Calculations on SrPd2Al2 (I4/mmm, No. 139) with r2SCAN meta-GGA yield an atomic volume of 20.2 Å³/atom.